Simulation summary

r2SCAN-D4//ωB97X-D3(BJ) run on gas-phase ion-pair formation e⁻ + Mo(CO)5(SMe2) → Mo(CO)4(SMe2)⁻ + CO⁺ + e⁻ (remark: not checked against measurements) finished: thermodynamic threshold energy at 0 K = 14.06 eV
B2GP-PLYP-D3(BJ)//ωB97X-D3(BJ) run on the gas-phase dissociative ionization e⁻ + ZnH(SMe) → ZnH + SMe⁺ (rearranged) + 2 e⁻ (remark: not checked against measurements) finished: thermodynamic threshold energy at 0 K = 11.23 eV
CCSD(T)//ωB97X-D3(BJ) run on gas-phase ion-pair formation e⁻ + HfH(NMe2)2 → Hf(NMe2)2⁺ + H⁻ + e⁻ (remark: not checked against measurements) finished: thermodynamic threshold energy at 0 K = 8.05 eV
PBE0-D3(BJ)//ωB97X-D3(BJ) run on gas-phase ion-pair formation e⁻ + Ti(GeH3)(NMe2)3 → Ti(NMe2)3⁺ + GeH3⁻ + e⁻ (remark: not checked against measurements) finished: thermodynamic threshold energy at 0 K = 6.49 eV
CCSD(T)//ωB97X-D3(BJ) run on electron-impact cracking of FeI(CO)3 gas to Fe(CO)3⁺ + I + 2e⁻ (remark: not checked against measurements; some of this molecule's thresholds have a large triples correction; a ground state's spin is unsure) finished: thermodynamic threshold energy at 0 K = 9.71 eV
r2SCAN-D4//ωB97X-D3(BJ) run on gas-phase dissociative ionization e⁻ + Sb(SMe)3 → Sb(SMe)2⁺ + SMe + 2 e⁻ (remark: not checked against measurements) finished: thermodynamic threshold energy at 0 K = 9.09 eV
r2SCAN-D4//ωB97X-D3(BJ) run on the gas-phase dissociative ionization e⁻ + SbCl2(OtBu) → SbCl(OtBu)⁺ + Cl + 2 e⁻ (remark: not checked against measurements) finished: thermodynamic threshold energy at 0 K = 10.85 eV
B2GP-PLYP-D3(BJ)//ωB97X-D3(BJ) run on the gas-phase dissociative ionization e⁻ + Sb(NMe2)3 → Sb(NMe2)2 + NMe2⁺ (rearranged) + 2 e⁻ (remark: not checked against measurements) finished: thermodynamic threshold energy at 0 K = 8.09 eV
r2SCAN-D4//ωB97X-D3(BJ) run on gas-phase dissociative electron attachment e⁻ + YEt2(NH2) → YEt2 + NH2⁻ (remark: not checked against measurements) finished: thermodynamic threshold energy at 0 K = 3.54 eV
CCSD(T)//ωB97X-D3(BJ) run on the gas-phase dissociative ionization e⁻ + ZnEt2(NH3) → ZnEt(NH3) + C2H5⁺ + 2 e⁻ (remark: not checked against measurements) finished: thermodynamic threshold energy at 0 K = 11.09 eV
r2SCAN-D4//ωB97X-D3(BJ) run on gas-phase dissociative ionization e⁻ + Mg(OH)(hfac) → Mg(hfac)⁺ + OH + 2 e⁻, hfac: hexafluoroacetylacetonato (remark: not checked against measurements) finished: thermodynamic threshold energy at 0 K = 11.45 eV
PBE0-D3(BJ)//ωB97X-D3(BJ) run on gas-phase dissociative ionization e⁻ + Si(OMe)3(Me-amd) → Si(OMe)2(Me-amd) + OCH3⁺ (rearranged) + 2 e⁻, Me-amd: N,N'-dimethylacetamidinato (remark: not checked against measurements) finished: thermodynamic threshold energy at 0 K = 11.77 eV
CCSD(T)//ωB97X-D3(BJ) run on EI fragmentation MoCl5(SH) + e⁻ → [SH]⁺ + MoCl5 + 2e⁻ (gas phase) (remark: not checked against measurements; some of this molecule's thresholds have a large triples correction) finished: thermodynamic threshold energy at 0 K = 11.19 eV
CCSD(T)//ωB97X-D3(BJ) run on the gas-phase ion-pair formation e⁻ + PH2(SMe) → PH2⁻ + SMe⁺ (rearranged) + e⁻ (remark: not checked against measurements) finished: thermodynamic threshold energy at 0 K = 9.34 eV
B2GP-PLYP-D3(BJ)//ωB97X-D3(BJ) run on gas-phase dissociative ionization e⁻ + SbCl3(NHMe2) → SbCl2(NHMe2)⁺ + Cl + 2 e⁻ (remark: not checked against measurements) finished: thermodynamic threshold energy at 0 K = 9.50 eV
r2SCAN-D4//ωB97X-D3(BJ) run on gas-phase dissociative electron attachment e⁻ + MnCp(CO)(PH3) → Mn(CO)(PH3) + Cp⁻ (remark: not checked against measurements; a ground state's spin is unsure) finished: thermodynamic threshold energy at 0 K = 1.95 eV